Computed values

compound; space group; functional; remark; result; observed
AsSe2; #12; r²SCAN+rVV10; -; hole effective mass (harmonic mean over directions) 0.429 m₀; -
HgAg2SiS4; #121; HLE17; -; hole effective mass (harmonic mean over directions) 1.146 m₀; -
AcScTeO6; P312; r2SCAN; -; hole effective mass (harmonic mean over directions) 1.651 m₀; -
Hg2MgS3; #44; LDA; -; hole effective mass (harmonic mean over directions) 0.167 m₀; -
HgPF6Br; #1; HSE12+SOC; doubtful; hole effective mass (harmonic mean over directions) 5.487 m₀; -
Al4InBP6; #8; r2SCAN; -; hole effective mass (harmonic mean over directions) 0.340 m₀; -
BiAsSe3; #160; r2SCAN; -; hole effective mass (harmonic mean over directions) 0.680 m₀; -
ordered Sr0.5Ca0.5Mg2O3; #12; r2SCAN; -; "hole effective mass (harmonic mean over directions) 0.932 m₀; Hill-averaged shear modulus GH 74.71 GPa; polycrystalline Young's modulus (Hill) 187.5 GPa; VRH Poisson's ratio 0.255; polycrystalline longitudinal elastic wave velocity vl 7.767 km/s; S-wave velocity of the polycrystalline material 4.455 km/s"; -
Ga6PAs5; #5; r²SCAN+SOC; -; hole effective mass (harmonic mean over directions) 0.125 m₀; -
WMnGa2O8; #65; HSE06; -; "hole effective mass (harmonic mean over directions) 1.726 m₀; max. atomic spin moment ms 2.739 μB"; -
lonsdaleite (C); P63/mmc; r2SCAN; -; hole effective mass (harmonic mean over directions) 0.424 m₀; C (diamond, Fd-3m): hole mass 1.1 m_e (300 K)
scheelite-type LuVO4; I41/a; r2SCAN; -; hole effective mass (harmonic mean over directions) 2.110 m₀; -
CrAsTe; P213; PBEsol; -; "hole effective mass (harmonic mean over directions) 0.371 m₀; Hill-averaged shear modulus GH 53.06 GPa; polycrystalline Young's modulus (Hill) 132.6 GPa; elastic constant C11 175.4 GPa; elastic constant C12 44.47 GPa; elastic constant C44 46.08 GPa"; -
ordered Cs2Cd0.5Hg0.5Te2; #23; PBEsol+D3; -; hole effective mass (harmonic mean over directions) 1.334 m₀; -
Hf2CN4; #164; optB88-vdW; -; "hole effective mass (harmonic mean over directions) 1.482 m₀; Hill-averaged shear modulus GH 32.74 GPa; polycrystalline Young's modulus (Hill) 92.45 GPa; elastic constant C11 233.1 GPa; elastic constant C12 153.9 GPa"; -
AuAg2Na3C6; #12; PBEsol; -; "hole effective mass (harmonic mean over directions) 0.860 m₀; Hill-averaged shear modulus GH 22.06 GPa; polycrystalline Young's modulus (Hill) 56.82 GPa; maximum phonon frequency at Γ (simulation cell) 1988 cm-1; energy relative to the composition-weighted average of NaAgC2 and NaAuC2 in their P4/mmm forms -1.726 meV/atom; VRH Poisson's ratio 0.288"; -
MgLa2SiO6; I4/m; r2SCAN; -; hole effective mass (harmonic mean over directions) 1.519 m₀; -
ordered Al1.25Ga0.75GeO5; #1; PBEsol+D3(BJ); -; hole effective mass (harmonic mean over directions) 2.848 m₀; -
Ga2AgNaSe4; #82; SOGGA; -; "hole effective mass (harmonic mean over directions) 0.315 m₀; Hill-averaged shear modulus GH 10.54 GPa; polycrystalline Young's modulus (Hill) 29.38 GPa; maximum phonon frequency at Γ (simulation cell) 251.2 cm-1; VRH Poisson's ratio 0.394; polycrystalline longitudinal elastic wave velocity vl 3.520 km/s"; -
ordered AlP0.4As0.4Sb0.2; #8; PBEsol; -; "hole effective mass (harmonic mean over directions) 0.350 m₀; Hill-averaged shear modulus GH 39.05 GPa; polycrystalline Young's modulus (Hill) 99.38 GPa; VRH Poisson's ratio 0.272; empirically predicted hardness HV 5.897 GPa"; -
Pb4SnSe2STe2; Amm2; r2SCAN; -; hole effective mass (harmonic mean over directions) 0.228 m₀; -
Pb6SeS5; P-62m; r2SCAN; doubtful: the gap is so narrow that the bands may be inverted; hole effective mass (harmonic mean over directions) 0.082 m₀; -
PtKRbTe2; #44; AM05; doubtful; hole effective mass (harmonic mean over directions) 1.731 m₀; -
Nb2O5 (niobium pentoxide); #55; BLYP; -; hole effective mass (harmonic mean over directions) 5.091 m₀; -